Simulation summary

* TiB$_2$ (No. 191), V_B–O complex: r²SCAN+rVV10 on rescaled r²SCAN geometries (remark: not checked against measurements) log10 of the vacancy concentration per host atom required to trap 50% of the O at 100 °C -44.8, log10 of the vacancy concentration per host atom required to trap 50% of the O at 400 °C -25.1, log10 of the vacancy concentration per host atom required to trap 50% of the O at 800 °C -16.1
* NiAl (No. 221), V_Al–O complex: PBEsol on rescaled r²SCAN geometries (remark: not checked against measurements; the lone vacancy reconstructs, with one Ni atom moved from its own site to a site of Al) log10 of the vacancy concentration per host atom required to trap 50% of the O at 100 °C -20.1, log10 of the vacancy concentration per host atom required to trap 50% of the O at 400 °C -10.9, log10 of the vacancy concentration per host atom required to trap 50% of the O at 800 °C -6.6
* Pd (No. 225), O bound to a monovacancy: r²SCAN (remark: not checked against measurements; run without spin, though r2SCAN would give the crystal moments) log10 of the vacancy concentration per host atom required to trap 50% of the O at 100 °C -11.3, log10 of the vacancy concentration per host atom required to trap 50% of the O at 400 °C -6.7, log10 of the vacancy concentration per host atom required to trap 50% of the O at 800 °C -4.5
* AuAl$_2$ (No. 225), V_Al–O complex: r²SCAN (remark: not checked against measurements) log10 of the vacancy concentration per host atom required to trap 50% of the O at 100 °C -12.9, log10 of the vacancy concentration per host atom required to trap 50% of the O at 400 °C -7.2, log10 of the vacancy concentration per host atom required to trap 50% of the O at 800 °C -4.6
* Os (No. 194), O bound to a monovacancy: r²SCAN+rVV10 on rescaled r²SCAN geometries (remark: not checked against measurements) log10 of the vacancy concentration per host atom required to trap 50% of the O at 100 °C -49.7, log10 of the vacancy concentration per host atom required to trap 50% of the O at 400 °C -27.7, log10 of the vacancy concentration per host atom required to trap 50% of the O at 800 °C -17.5
* RuSi (No. 221), V_Ru–O complex: r²SCAN (remark: not checked against measurements) log10 of the vacancy concentration per host atom required to trap 50% of the O at 100 °C -34.0, log10 of the vacancy concentration per host atom required to trap 50% of the O at 400 °C -19.1, log10 of the vacancy concentration per host atom required to trap 50% of the O at 800 °C -12.1
* CoSi (P213), O trapped at a vacancy of Si: PBEsol on rescaled r²SCAN geometries (remark: not checked against measurements) log10 of the vacancy concentration per host atom required to trap 50% of the O at 100 °C -29.3, log10 of the vacancy concentration per host atom required to trap 50% of the O at 400 °C -16.5, log10 of the vacancy concentration per host atom required to trap 50% of the O at 800 °C -10.6
* Ti2AlC (P63/mmc), O trapped at a vacancy of Ti: PBEsol on rescaled r²SCAN geometries (remark: not checked against measurements; the lone vacancy reconstructs, with one Al atom moved from its own site to a site of Ti) log10 of the vacancy concentration per host atom required to trap 50% of the O at 100 °C -8.8, log10 of the vacancy concentration per host atom required to trap 50% of the O at 400 °C -5.2, log10 of the vacancy concentration per host atom required to trap 50% of the O at 800 °C -3.5
* Ir (No. 225), O bound to a monovacancy: RPBE on rescaled r²SCAN geometries (remark: not checked against measurements) log10 of the vacancy concentration per host atom required to trap 50% of the O at 100 °C -27.7, log10 of the vacancy concentration per host atom required to trap 50% of the O at 400 °C -15.7, log10 of the vacancy concentration per host atom required to trap 50% of the O at 800 °C -10.2
* Mo$_3$Si (No. 223), V_Si–O complex: PBEsol on rescaled r²SCAN geometries (remark: not checked against measurements) log10 of the vacancy concentration per host atom required to trap 50% of the O at 100 °C -30.9, log10 of the vacancy concentration per host atom required to trap 50% of the O at 400 °C -17.5, log10 of the vacancy concentration per host atom required to trap 50% of the O at 800 °C -11.2
* Ni$_2$Al$_3$ (No. 164), V_Ni–O complex: r²SCAN (remark: not checked against measurements) log10 of the vacancy concentration per host atom required to trap 50% of the O at 100 °C -15.2, log10 of the vacancy concentration per host atom required to trap 50% of the O at 400 °C -8.5, log10 of the vacancy concentration per host atom required to trap 50% of the O at 800 °C -5.4
* HfN (No. 225), V_N–O complex: RPBE on rescaled r²SCAN geometries (remark: not checked against measurements) log10 of the vacancy concentration per host atom required to trap 50% of the O at 100 °C -44.9, log10 of the vacancy concentration per host atom required to trap 50% of the O at 400 °C -25.2, log10 of the vacancy concentration per host atom required to trap 50% of the O at 800 °C -16.2
* TiAl (No. 123), V_Al–O complex: r²SCAN+rVV10 on rescaled r²SCAN geometries (remark: not checked against measurements; run without spin, though r2SCAN would give the crystal moments) log10 of the vacancy concentration per host atom required to trap 50% of the O at 100 °C -20.9, log10 of the vacancy concentration per host atom required to trap 50% of the O at 400 °C -12.0, log10 of the vacancy concentration per host atom required to trap 50% of the O at 800 °C -7.9
* Mo (Im-3m), O trapped at a vacancy: r²SCAN+rVV10 on rescaled r²SCAN geometries (remark: not checked against measurements) log10 of the vacancy concentration per host atom required to trap 50% of the O at 100 °C -37.2, log10 of the vacancy concentration per host atom required to trap 50% of the O at 400 °C -20.3, log10 of the vacancy concentration per host atom required to trap 50% of the O at 800 °C -12.5
* Pd$_2$Si (No. 189), V_Si–O complex, energetically preferred site on the Si sublattice: r²SCAN (remark: not checked against measurements) log10 of the vacancy concentration per host atom required to trap 50% of the O at 100 °C -8.7, log10 of the vacancy concentration per host atom required to trap 50% of the O at 400 °C -5.0, log10 of the vacancy concentration per host atom required to trap 50% of the O at 800 °C -3.2
* Al$_3$Sc (No. 221), V_Sc–O complex: PBEsol on rescaled r²SCAN geometries (remark: not checked against measurements) log10 of the vacancy concentration per host atom required to trap 50% of the O at 100 °C -3.8, log10 of the vacancy concentration per host atom required to trap 50% of the O at 400 °C -2.4, log10 of the vacancy concentration per host atom required to trap 50% of the O at 800 °C -1.8
* Ru$_2$Al$_3$ (No. 139), V_Ru–O complex: r²SCAN (remark: not checked against measurements) log10 of the vacancy concentration per host atom required to trap 50% of the O at 100 °C -36.4, log10 of the vacancy concentration per host atom required to trap 50% of the O at 400 °C -20.2, log10 of the vacancy concentration per host atom required to trap 50% of the O at 800 °C -12.7
* IrAl (Pm-3m), O trapped at a vacancy of Ir: PBEsol on rescaled r²SCAN geometries (remark: not checked against measurements; the real crystal is probably full of vacancies, unlike this ideal one) log10 of the vacancy concentration per host atom required to trap 50% of the O at 100 °C -36.7, log10 of the vacancy concentration per host atom required to trap 50% of the O at 400 °C -20.5, log10 of the vacancy concentration per host atom required to trap 50% of the O at 800 °C -13.1
* Nb (No. 229), O bound to a monovacancy: RPBE on rescaled r²SCAN geometries (remark: not checked against measurements) log10 of the vacancy concentration per host atom required to trap 50% of the O at 100 °C -11.2, log10 of the vacancy concentration per host atom required to trap 50% of the O at 400 °C -6.4, log10 of the vacancy concentration per host atom required to trap 50% of the O at 800 °C -4.1
* ScAl (No. 221), V_Al–O complex: RPBE on rescaled r²SCAN geometries (remark: not checked against measurements) log10 of the vacancy concentration per host atom required to trap 50% of the O at 100 °C -9.0, log10 of the vacancy concentration per host atom required to trap 50% of the O at 400 °C -5.2, log10 of the vacancy concentration per host atom required to trap 50% of the O at 800 °C -3.5
* Rh (No. 225), O bound to a monovacancy: r²SCAN (remark: not checked against measurements) log10 of the vacancy concentration per host atom required to trap 50% of the O at 100 °C -22.0, log10 of the vacancy concentration per host atom required to trap 50% of the O at 400 °C -12.6, log10 of the vacancy concentration per host atom required to trap 50% of the O at 800 °C -8.3
* Ag (No. 225), O bound to a monovacancy: PBEsol on rescaled r²SCAN geometries (remark: not checked against measurements) log10 of the vacancy concentration per host atom required to trap 50% of the O at 100 °C -10.3, log10 of the vacancy concentration per host atom required to trap 50% of the O at 400 °C -6.3, log10 of the vacancy concentration per host atom required to trap 50% of the O at 800 °C -4.5
* Pt (No. 225), O bound to a monovacancy: PBEsol on rescaled r²SCAN geometries (remark: not checked against measurements; run without spin, though r2SCAN would give the crystal moments) log10 of the vacancy concentration per host atom required to trap 50% of the O at 100 °C -16.6, log10 of the vacancy concentration per host atom required to trap 50% of the O at 400 °C -9.5, log10 of the vacancy concentration per host atom required to trap 50% of the O at 800 °C -6.3
* Au (No. 225), O bound to a monovacancy: RPBE on rescaled r²SCAN geometries (remark: not checked against measurements) log10 of the vacancy concentration per host atom required to trap 50% of the O at 100 °C -5.6, log10 of the vacancy concentration per host atom required to trap 50% of the O at 400 °C -3.5, log10 of the vacancy concentration per host atom required to trap 50% of the O at 800 °C -2.5